Within r²SCAN+rVV10, Rb2PuCl5 (space group Pnma, #62) is found to have a sizes of spin moments (with spin-orbit coupling, Pu) of 4.56 μB and a net spin moment (with spin-orbit coupling) of 4.86 μB per formula unit.